DFT results

DFT (PBEsol) run on tin molybdenum oxide SnMoO₄ in I4₁md, (110) face, t_film = 4.7 Å (remark: not the ground state) finished: mean nearest-neighbour (NN) spacing = 1.850 Å, vertical distance between the film's topmost and bottommost nuclei = 4.749 Å, smallest interatomic separation = 1.747 Å
BEEF-vdW run on V12Al3Sn in Pmmm, neutral V vacancy (site 1 of 5), 32-atom cell, from the pure elements (remark: doubtful: it includes the strain energy of another functional's geometry) finished: ΔEf = 2.38 eV